First-principles data

DD-r2SCAN + one-dimensional multiphonon theory with HSE06 coupling predicts that substitutional zirconium on the hafnium site neighboring an oxygen monovacancy in monoclinic HfO2 [No. 14] (on the O site with 4 Hf neighbours at a mean 2.20 Å, net spin 0 μB at charge 0 and 1 μB at charge -1) (remark: from an extrapolated curve; such values missed their lab check badly, and real capture can be far faster) has a direct multiphonon capture cross-section at 300 K (electron capture at charge 0) of 1.4e-14 cm².